DFT results

formula	space group	system	theory	remark	E_vac − E_CBM [eV]	expt.
(11-20) SSeZn2 surface	P3m1	thickness t = 5.9 Å	HSE06+D3(BJ)-ATM	-	3.24	-
(11-20) AlAsInP surface	R3m	thickness t = 8.1 Å	LDA	-	4.32	-
SnGe3C4	-	sheet	PBEsol	-	2.76	-
Zn4S3Se	P3m1	(11-20) surface, 7.6 Å film	LDA	-	3.70	-
low cristobalite (O2Si)	-	(1 0 0) face, thickness t = 7.4 Å	PBE	-	2.49	O2Si (amorphous): electron affinity 0.9 eV (298 K)
MoS2	-	sheet	PBEsol	-	4.16	-
(11-20) Pb2SeTe surface	R-3m	thickness t = 6.8 Å	r2SCAN	doubtful: the k-points may have missed a band edge, or a crossing of bands	4.45	-
(11-20) AlAs2Ga surface	P3m1	thickness t = 4.0 Å	HSE06	-	3.46	-